Simulation summary

When the nearest metal to an H on metal at an O vacancy holding two H (charge +2) in amorphous-phase InGaZnO₄ is calculated with DFT-r2SCAN (remark: such values missed their lab check; a learned potential made the glass; some sites include a lasting rearrangement of the glass), the size of the quadrupole coupling C_Q of ⁶⁷Zn (mean over 5 sites where that is Zn) is 18.7 MHz, the size of the quadrupole coupling C_Q of ⁶⁷Zn (lowest of 5 sites where that is Zn) is 12.5 MHz, the size of the quadrupole coupling C_Q of ⁶⁷Zn (highest of 5 sites where that is Zn) is 26.0 MHz, the scatter (1σ) of the size of the quadrupole coupling C_Q of ⁶⁷Zn (over 5 sites where that is Zn) is 4.9 MHz, the size of the quadrupole coupling C_Q of ⁷¹Ga (mean over 6 sites where that is Ga) is 15.2 MHz and the size of the quadrupole coupling C_Q of ⁷¹Ga (lowest of 6 sites where that is Ga) is 8.9 MHz.